rhombohedral CdLa2SiO6 (R-3, No. 148)
functional: GW (G0W0 from PBEsol)
calculated smallest direct gap: 5.983 eV

Ti6AgSb2 (P-62m)
functional: LDA
density of states within about 0.2 eV of the Fermi level: 0.911 states/eV per atom